At the HSE06 level, a neutral Mg-on-In antisite defect in Mg₄Pd₃In (P4/mmm) (vs. pure elements, 32 atoms/cell) (remark: doubtful: it includes the strain energy of another functional's geometry) shows a formation energy E_f of 0.23 eV.